First-principles data

| Crystal | Space group | Case | Theory | Remark | Result |
|---|---|---|---|---|---|
| Ge2Sb2Te5 | Cm | neutral tellurium vacancy (site 3 of 5), 36-atom supercell, referenced to the pure elements | DFT (PBEsol) | doubtful: it includes the strain energy of another functional's geometry | E_f 1.4 eV |
| HfTa3WC5 | Cm | neutral carbon vacancy (site 4 of 5), supercell of 30 atoms | DFT (PBE) | - | average outward movement of the atoms coordinating the defect site 0.076 Å; maximum host-atom displacement Δr_max 0.097 Å |
| VTaC2 | P-6 | - | PET-OMAD-S (machine-learned potential) | - | mean atomic volume 11 Å³ per atom |
| SrPbTiSnO6 | R3m | - | SCAN | doubtful: it includes the strain energy of another functional's geometry | enthalpy of mixing ΔH_mix from the R3m end members Pb2TiSnO6 and Sr2TiSnO6 4.311 meV atom⁻¹ |
| PbSnSSe | R3m | - | PET-OMat-S (machine-learned potential) | - | mean atomic volume 27 Å³ per atom |
| zinc-blende BeSe | - | - | MACE-MPA-0 (machine-learned potential) | - | mean atomic volume 18 Å³ per atom |
| CdZn2Se3 | Imm2 | (010) surface, 12.5 Å film | PBE0@PBE | - | EA 3.9 eV |
| ordered Hf0.25Zr0.25Ti0.5GeSi | C2 | - | PET-OMAD-S (machine-learned potential) | - | bulk elastic modulus 123 GPa |
| BeMgO2 | P3m1 | (11-20) surface, 4.5 Å film | MACE-MPA-0+D3(BJ) (machine-learned potential) | - | surface energy γ 1.2 J m⁻² |
| ordered Ta0.5Nb0.5P | Cm | silicon at the phosphorus position (site 3 of 6), on 1 of 18 sublattice sites | DFT (r2SCAN) | - | unit-cell parameter a 15.20 Å; cell length b 3.331 Å; c-axis length 10.04 Å; average bond length at the dopant site (6 nearest neighbors) 2.566 Å; relative change in mean atomic volume 0.342 % |
| ordered Mg0.5Zn0.5O | R-3m | neutral zinc vacancy, 32-atom supercell, referenced to the pure elements | SevenNet-l3i5 (machine-learned potential) | - | E_f 4.1 eV |
| (110) MoNiSi surface | F-43m | d_slab = 4.0 Å | DFT (PBE) | doubtful | near-Fermi-level density of states (DOS, window half-width ≈ 0.2 eV) 0.701 states/eV per atom |